DFT results

| crystal | space group | system | method | remark | result |
|---|---|---|---|---|---|
| Ti2Ta2In | I4/mmm | - | PBEsol + SOC | - | plasma energy 4.4 eV; root mean square Fermi speed 0.37 ×10⁶ m/s; states of both spins at Fermi level 0.94 per eV per atom; electron phonon coupling lambda 0.51; transport electron phonon coupling 0.51; phonon energy below which half of the transport coupling lies 15 meV |
| Heusler ScPd2Sn | Fm-3m | - | DFT-r2SCAN | - | resistivity rise at 300 K 0.34 % per K; resistivity at 77 K 11 μΩ cm; resistivity of 8nm wire along best of three axes at 300 K 63 μΩ cm; current weighted mean free path at 300 K 3.7 nm; Drude lifetime at 300 K 5.1 fs; electronic thermal conductivity by Wiedemann Franz at 300 K 16 W/(m K) |
| Ba4HfO6 | R-3c | hole carriers | HSE06 + SOC | - | Seebeck coefficient at 300 K (doping 1e+18 per cm³) 538 μV/K; Seebeck coefficient at 300 K (doping 1e+19 per cm³) 343 μV/K; Seebeck coefficient at 300 K (doping 1e+20 per cm³) 168 μV/K; Seebeck coefficient at 300 K (doping 1e+21 per cm³) 73 μV/K |
| Bi2SeS2 | Immm | electrons | r²SCAN + SOC | The undoped crystal's own electrons and holes change the coefficient by 10 μV/K or more up to 10¹⁹ per cm³ at 600 K and up to 10¹⁹ at 900 K, and the second set's often at heavier doping and lower temperature too. Those values hang on the gap, and on giving electrons and holes the same relaxation time. r2SCAN usually makes a gap too narrow. HSE06 gives these bands a gap of 0.41 eV | Seebeck coefficient at 600 K (doping 1e+18 per cm³) -143 μV/K; Seebeck coefficient at 600 K (doping 1e+19 per cm³) -304 μV/K; Seebeck coefficient at 600 K (doping 1e+20 per cm³) -158 μV/K; Seebeck coefficient at 600 K (doping 1e+21 per cm³) -56 μV/K |